Simulation summary

PdZrSb₂, (100)-oriented slab, about 8 Å thick (on the ordered crystal's own axes), with Bi for the outermost Sb | HSE06 (remark: doubtful) | electron work function 4.14 eV
Mg₂Ga in P6₃/mmc, #194, In substitutional on Mg, 1 in 36 | HSE06 | density of states within about 0.4 eV of the Fermi energy 0.326 states/eV per atom
CuIn in C2/m, #12 | GGA-PBEsol | density of states within about 0.4 eV of the Fermi energy 0.241 states/eV per atom
La₃In₂Ga₂ (010) in C2/m, #12, 10.4 Å film | HSE06 | density of states within about 0.2 eV of the Fermi energy 0.664 states/eV per atom
Mg₂HfGeO₆ in R3, #146 | GGA-PBEsol | average electron effective mass 0.45 m_0
Rh3PtGa2 in P2/m, neutral Pt vacancy, 24-atom cell | OFR2 | density of states within about 0.4 eV of the Fermi energy 0.761 states/eV per atom
germanium selenide, atomically thin sheet | HISS (remark: doubtful) | EA 3.11 eV
Rb2HfCl6, (10-11) film, about 12 Å thick ({111} on the underlying cubic axes), with Cs for the outermost Rb | r²SCAN | EA 2.32 eV
Sr2CoNbO6 in Fm-3m, neutral Co-on-Nb antisite, 40-atom cell, from the pure elements | GGA-PBEsol (remark: doubtful) | formation energy 7.73 eV
Mn₅Co₆Si (001) in Immm, #71, 17.8 Å film | HSE06 | density of states within about 0.2 eV of the Fermi energy 0.265 states/eV per atom | near-E_F spin polarization 9.90 % | maximum site-projected spin moment 3.987 μB
nickel aluminate in I4₁/amd, #141, Bi substitutional on Ni, 1 in 4 | r²SCAN (remark: doubtful: it includes the strain energy of another functional's geometry) | ΔE_sub 1.07 eV
SrAu₄ZnIn, (100)-oriented slab, about 7 Å thick, with Cu for the outermost Au | HISS (remark: doubtful) | density of states within about 0.2 eV of the Fermi energy 0.267 states/eV per atom
Ca₂Mg₃Au₂Ga (010) in Cm, #8, 4.4 Å film | HSE06 | calculated E_g 0.00 eV
Co₅Ag₃ (100) in Imm2, #44, 3.9 Å film | r²SCAN | total magnetic moment per atom 1.23 μB per atom
Pt₄SSe₄Te₃ in Pm, #6, atomically thin sheet, 1 layer | HISS | calculated lowest direct band-gap energy E_dir 1.506 eV
Co₂NiAgAl₄ in Cmmm, #65 | HSE06 | calculated E_g 0.00 eV
Y₃Pt₂AgIn₃ in P31m, #157, neutral native In interstitial, 27-atom cell, from the pure elements | r²SCAN+SOC (remark: doubtful: it includes the strain energy of another functional's geometry) | formation energy 2.61 eV
Cu₂Al₃ in P3̄m1, #164 | GGA-PBEsol | density of states within about 0.4 eV of the Fermi energy 0.269 states/eV per atom
Ni₅SiSe₂ in I4/mmm, #139, atomically thin sheet, 1 layer | r²SCAN+D3(BJ) | E_f -0.36 eV per atom
Cu₂HfS₃ in P2₁/m, #11 | MS2 (remark: doubtful) | average electron effective mass 1.00 m_0
InGa₄Al₃Se₈ in P3m1, #156, Ge substitutional on Al (site 1 of 3), 1 in 12 | HSE06+D3(BJ) | calculated occupied-unoccupied gap 0.000 eV
Hf₂FePdCu₂Al₂ in Pmm2, #25, Au substitutional on Pd, 1 in 4 | r²SCAN | ΔE_sub 0.52 eV
PtAg₃ in Pm3̄m, #221, Ca substitutional on Ag, 1 in 24 | HSE06 (remark: doubtful: it includes the strain energy of another functional's geometry) | ΔE_sub -1.55 eV
Mn3Co4Ga in I4/mmm, (100) surface, 6.0 Å film | r²SCAN+rVV10 (remark: doubtful: it includes the strain energy of another functional's geometry) | surface energy per unit area 2.51 J m-2